DFT results

formula & space group & case & lab value & method & remark & result \\
\hline
NiPtAl$_2$ & No. 123 & keeping the RhPtAl$_2$ lattice & - & vdW-DF2 & - & density of states within about 0.2 eV of the Fermi level 0.503 states/eV per atom; mean Fermi velocity 5.991 10⁵ m/s; largest spin moment on one atom 0.000 μB \\
B2 VRu & Pm-3m & - & - & GGA-PBEsol & - & density of states within about 0.2 eV of the Fermi level 1.611 states/eV per atom; mean Fermi velocity 3.093 10⁵ m/s \\
Fe$_3$Pd$_3$Mn$_2$ & No. 47 & - & - & BEEF-vdW & not the ground state & density of states within about 0.2 eV of the Fermi level 0.989 states/eV per atom; spin polarisation near the Fermi level -63.76 %; largest spin moment on one atom 3.555 μB \\
Sn2TiSe6 & P-31m & - & - & r2SCAN+rVV10 & - & density of states within about 0.2 eV of the Fermi level 0.171 states/eV per atom \\
FeNiP & No. 189 & keeping the FeNiAs lattice & - & GGA-PBEsol & - & density of states within about 0.2 eV of the Fermi level 0.826 states/eV per atom; spin polarisation near the Fermi level -54.47 %; largest spin moment on one atom 1.610 μB; magnetocrystalline anisotropy (positive for an easy axis) -0.013 meV/atom; magnetocrystalline anisotropy per volume (positive for an easy axis) -0.176 MJ/m³; orbital moment of the most magnetic element 0.048 μB \\
BaCuZn$_2$ & No. 63 & under uniaxial strain of +0.75% in the [100] direction & - & GGA-PBEsol & - & density of states within about 0.2 eV of the Fermi level 0.507 states/eV per atom; energy relative to the unstrained cell 0.265 meV/atom; uniaxial stress, positive in tension 0.411 GPa \\
Ta2NbN3 & P-6 & - & - & GGA-PBEsol & - & density of states within about 0.2 eV of the Fermi level 0.109 states/eV per atom \\
L12 VPt$_3$ & - & - & VPt3 (phase not stated): ordered moment = 1 μB (for V, 1.7 K, atomically ordered) & vdW-DF-cx & - & density of states within about 0.2 eV of the Fermi level 1.092 states/eV per atom; mean Fermi velocity 2.468 10⁵ m/s; spin polarisation near the Fermi level 73.80 %; largest spin moment on one atom 1.387 μB \\